First-principles data

Task: estimate the r2SCAN result for hafnium nitride (Fm3̄m) (in tension along [111], other stresses relaxed).
Answer: ΔV/V_0 at 1% tensile strain 0.4 %, ΔV/V_0 at 2.5% tensile strain 1.0 %, ΔV/V_0 at 5% tensile strain 2.1 %, ΔV/V_0 at 7.5% tensile strain 3.2 %, ΔV/V_0 at 10% tensile strain 4.5 % and ΔV/V_0 at 12.5% tensile strain 5.9 %

Q: What does r2SCAN give for vanadium trialuminide (I4/mmm) (D022 structure, in shear on (010) along [100], other stresses relaxed)?
A: The ΔV/V_0 at shear strain γ = 1.4% is 0.0 %, the ΔV/V_0 at shear strain γ = 3.5% is 0.2 %, the ΔV/V_0 at shear strain γ = 7% is 0.6 %, the ΔV/V_0 at shear strain γ = 10.5% is 1.3 %, the ΔV/V_0 at shear strain γ = 14% is 2.3 % and the ΔV/V_0 at shear strain γ = 17.5% is 3.5 %.

Task: estimate the r2SCAN result for indium phosphide (P6₃mc) (wurtzite structure, in tension along [0001], other stresses relaxed).
Answer: ΔV/V_0 at 1% tensile strain 0.6 %, ΔV/V_0 at 2.5% tensile strain 1.5 %, ΔV/V_0 at 5% tensile strain 3.0 %, ΔV/V_0 at 7.5% tensile strain 4.7 %, ΔV/V_0 at 10% tensile strain 6.5 % and ΔV/V_0 at 12.5% tensile strain 8.5 %

Task: estimate the r2SCAN result for a periodically ordered alloy containing 1 P_N per 8 N lattice sites in titanium nitride (Fm3̄m) (neutral Ti8N7P cell of symmetry Fm-3m, in tension along [100], other stresses relaxed).
Answer: ΔV/V_0 at 15% tensile strain 10.1 %, ΔV/V_0 at 17.5% tensile strain 11.8 % and ΔV/V_0 at 20% tensile strain 13.6 %